Q: What does WC give for orthorhombic V2Ni3Pd3 (space group #69) (on the lattice of V2Pd3Au3)?
A: The theoretical bandgap is 0.00 eV.

Experiment gives Sc2Se3 (Fddd) a band gap of 2.13 eV.
Task: estimate the HSE06 result for rhombohedral scandium(III) selenide (space group #148).
Answer: theoretical bandgap 1.87 eV

Q: What does HSE06 give for Lu3PBi2 (space group P-3m1)?
A: The theoretical bandgap is 0.00 eV.

Task: estimate the HSE06 result for Ga7AsSb6 (space group I-4m2) (on the lattice of In7AsSb6).
Answer: theoretical bandgap 0.00 eV

Task: estimate the sX-LDA result for NiAs-type IrSn (space group P63/mmc) (at 12 GPa).
Answer: theoretical bandgap 0.00 eV

Q: What does PBE0 give for monoclinic ordered In0.5Ga0.5B2As3 (space group #8)?
A: The theoretical bandgap is 1.60 eV.

In experiments on AgGaSe2 (chalcopyrite, I-42d), the band gap is 1.8 eV (298 K).
Task: estimate the MS1 result for orthorhombic AGSe (space group #39).
Answer: theoretical bandgap 0.00 eV

Task: estimate the HSE06 result for tetragonal HfZrPt2AlBi (space group #82) (-2% uniaxial strain along [001]).
Answer: theoretical bandgap 1.12 eV

Experimentally, unstrained Bi2O3 (α, monoclinic, P21/c) has a band gap of 2.8 eV.
Task: estimate the HSE06 result for α-bismuth(III) oxide (space group #14) (+2% uniaxial strain along [100], other dimensions held).
Answer: theoretical bandgap 3.29 eV

Task: estimate the OFR2 result for rhombohedral NiAg6 (space group #166).
Answer: theoretical bandgap 0.00 eV

Q: What does MS0 give for monoclinic HfSn2S4Se2 (space group #12)?
A: The theoretical bandgap is 0.85 eV.

Q: What does PBEsol give for tetragonal FeCo2Ga3 (space group #123) (+2% biaxial strain in the (001) plane)?
A: The theoretical bandgap is 0.00 eV.

Task: estimate the PBEsol result for hexagonal Nb2Cu3Ni (space group #194) (on the lattice of Nb2Cu3Al).
Answer: theoretical bandgap 0.00 eV

In experiments on unstrained MgGeP2 (sphalerite, F-43m), the band gap is 2.0 eV.
Task: estimate the HSE06 result for MgGeP2 (space group I-42d) (+2% biaxial strain in the (001) plane).
Answer: theoretical bandgap 1.93 eV

Experiment gives unstrained Ti3AlC2 (MAX phase, P63/mmc) a band gap of 0 eV (a metal, no gap).
Q: What does r²SCAN+D3(BJ) give for Ti3AlC2 (space group P63/mmc) (+3% shear strain between [1-100] and [0001])?
A: The theoretical bandgap is 0.00 eV.

Task: estimate the SOGGA11 result for Fe5IrSi2 (space group P-4m2).
Answer: theoretical bandgap 0.00 eV

Q: What does PBEsol give for SrOs2O6 (space group P63/mcm) (remark: doubtful: the gap is so narrow that the bands may be crossed or inverted)?
A: The theoretical bandgap is 0.05 eV.

Q: What does HSE06+D3 give for trigonal MoCl6 (space group #162) (at 0.5 GPa)?
A: The theoretical bandgap is 1.91 eV.

Task: estimate the HSE12s result for Hf4Fe4Cu2Rh2AlIn3 (space group Fmm2) (+0.5% biaxial strain in the (001) plane).
Answer: theoretical bandgap 0.00 eV

Measurements on Xe (solid) at ambient pressure find a band gap of 9.28 eV (Wannier exciton series limit, exciton absorption spectra).
Task: estimate the HSE06+D3 result for cubic xenon (space group #225) (at 4 GPa).
Answer: theoretical bandgap 7.55 eV

Task: estimate the HSE06 result for rhombohedral Ga5N2As3 (space group #160).
Answer: theoretical bandgap 0.00 eV

Q: What does r2SCAN give for rhombohedral Al4BN4As (space group #160)?
A: The theoretical bandgap is 0.00 eV.

Q: What does HSE03 give for FeCu3 (space group I4/mmm) (on the lattice of FeIr3)?
A: The theoretical bandgap is 0.00 eV.

Q: What does HSE06+D3 give for monoclinic ZrPt2Se6 (space group #12) (-1.2% biaxial strain in the (001) plane)?
A: The theoretical bandgap is 1.13 eV.